First-principles data

hydroxylated wurtzite ZnO(0001), with 5.6 bridging OH per nm², surface Zn atom (bonded to 4 O, and to Cl of the adsorbate; 1.1 Å below the adsorbate-free surface's top heavy atom) beside intact adsorbed HfCl4, coverage 0.92 per nm² | r2SCAN ΔSCF on r2SCAN+rVV10 geometries (remark: its lab check passed, but had no case like this; the slab has an unscreened polarization field; the slab's own field lowers the top's lines by roughly 0.2 eV against the substrate's; a bond of the surface opens) | Zn 2p3/2 chemical shift referenced to the substrate's own Zn 2p3/2 line 0.35 eV | initial-state component of the Zn 2p3/2 binding energy shift with respect to the substrate line 0.12 eV
bare zinc-blende ZnS(110), surface Zn atom (bonded to 3 S, and to Cl of the adsorbate; level with the adsorbate-free surface's top heavy atom) beside reacted SiCl4 (split into Cl3Si (on S and Zn) and Cl (on Zn)), coverage 0.82 per nm² | r2SCAN ΔSCF on r2SCAN+rVV10 geometries (remark: its lab check passed, but had no case like this; other products may be lower) | Zn 2p3/2 chemical shift referenced to the substrate's own Zn 2p3/2 line -0.01 eV | initial-state component of the Zn 2p3/2 binding energy shift with respect to the substrate line -0.31 eV | final-state component of the Zn 2p3/2 CLS (referenced to the substrate line) 0.30 eV